First-principles data

We ran HSE06+D3 on GaBr2I (space group P-1, No. 2) (at 6 GPa) and found that its lowest optical phonon at the zone centre (negative if imaginary) is 45.59 cm⁻¹.